Simulation summary

Fe₂Co₇Ni (space group C2/m, monoclinic) by r²SCAN → worst-axis resistivity scaling figure of merit ρ_0 × λ 11.4 ×10⁻¹⁶ Ω m², transport spin polarization 73 %
HfNiZn (space group P6̄2m, hexagonal) by r²SCAN → worst-axis resistivity scaling figure of merit ρ_0 × λ 18.4 ×10⁻¹⁶ Ω m²